Computed values

When Na2ZnO2 (space group R-3m) is calculated with DFT (PBEsol) (remark: doubtful: two programs disagree under PBEsol), the volume is 15 Å³ per atom.